Calculated properties

LaNiRhSbP (P4/nmm, #129) by r2SCAN meta-GGA -> electrons per atom (filled shells, La 5d) 2.3, band centre from the Fermi level (filled shells, La 5d) -2.78 eV, electrons per atom (filled shells, La 4f) 0.2, band centre from the Fermi level (filled shells, La 4f) -1.90 eV, electrons per atom (filled shells, Ni 3d) 9.0, band centre from the Fermi level (filled shells, Ni 3d) -1.69 eV
CuC5O2N2H3Br (Pmc21) by r2SCAN+rVV10 -> electrons per atom (filled shells, N 2p) 3.3, band centre from the Fermi level (filled shells, N 2p) -5.91 eV, electrons per atom (filled shells, H 1s) 0.6, band centre from the Fermi level (filled shells, H 1s) -7.22 eV, electrons per atom (filled shells, Br 4p) 5.6, band centre from the Fermi level (filled shells, Br 4p) -2.13 eV